Q: What does HSE06 ΔSCF on r2SCAN+rVV10 geometries give for a C atom (in C12H29N3Ta; bonded to N and 3 C) of the adsorbed product of the step O-H* + Ta(NtBu)(NEt2)3 → O-Ta(NtBu)(NEt2)2* + HNEt2 on a-HfO<sub>2</sub> (6.7 OH/nm²) (coverage 0.84 per nm²) (remark: its lab check passed, but had no case like this; one small patch, and a learned potential made the glass; the product may have lower forms)?
A: The core-level C 1s binding energy (from the vacuum level of the adsorbate-free surface, calibrated to one measured line) is 290.14 eV.

Q: What does r2SCAN give for an O atom (bonded to 2 In and 2 Ga at 1.83 to 2.39 Å) in amorphous InGaZnO<sub>4</sub> quenched at 3 K/ps (defect-free, quenched sample 6) (remark: such values missed their lab check; a learned potential made the glass)?
A: The quadrupole coupling C_Q of ¹⁷O is -3.28 MHz and the field-gradient asymmetry η is 0.44.

Q: What does PBEsol on r2SCAN geometries give for Rh_i in amorphous TeO<sub>2</sub> (mean over cells' lowest sites) (remark: not checked against measurements; a learned potential made the glass)?
A: The transition level above valence band (+3/+1) is 0.99 eV and the transition level above valence band (+1/-1) is 1.36 eV.

Q: What does r2SCAN give for the Pd<sub>Ir</sub> defect in IrO<sub>2</sub> (#136)?
A: The Bader charge of Pd is 1.50 e, the magnetic moment of Pd is 0 μB, the relaxation volume is 0.3 Å³ and the shortest Pd-O distance is 1.99 Å.

Q: What does r2SCAN+rVV10 give for the etch step (*O)SiF3 + HF(g) + NH3(g) → *OH + NH3(g) + SiF4(g) (HF breaking the last Si-O back bond, with NH3 as the proton's relay; once the site has reacted with 2 HF) on a-SiO<sub>2</sub> with 4.1 OH/nm² (at a site where one Si atom starts bonded to F at 1.57, F at 1.57, F at 1.57, O at 1.59 Å, 1.45 nm² cell) (remark: one patch of a glass that a learned potential made; one site of one small amorphous model; the saddle covers only a later part of the step; the saddle may be that of another motion; the surface is metastable, as it has a lower form)?
A: The zero-point correction to the activation barrier (from the start of the path) is -0.09 eV.

Q: What does RPBE//r2SCAN+rVV10 give for the ligand transfer F* + AlCl2(CH3) → Cl* + AlFCl(CH3), which hands Cl to a top Mg atom (originally bonded to 5 F) on MgF<sub>2</sub> surface with (110) orientation (1.58 nm² cell) (remark: not checked against measurements)?
A: The adsorption energy before reaction (negative if bound) is -0.80 eV.

Q: What does DD-PBE0 on HSE06 geometries give for the Ni<sub>C</sub> defect in diamond (C) (charge 0, spin 1, about C3v symmetry, nucleus: Ni with 4 C at 1.76 to 1.77 Å, part of the defect and with the most spin)?
A: The net spin on the atom (in its Voronoi cell) is 0.790 electrons.

Q: What does PBE0-D3(BJ)/SMD//B3LYP-D4 with no outer waters give for the aqueous equilibrium [TeO(H3SiO4)(OH)4]⁻ + H4SiO4 ⇌ [TeO(H3SiO4)2(OH)3]⁻ + H2O (ligand, in any protonation state: silicate) (remark: not checked against measurements, and ωB97M-V/SMD's mean absolute error on binding constants is 9.3 log units)?
A: The log10 of the equilibrium constant at 25 °C is 1.0.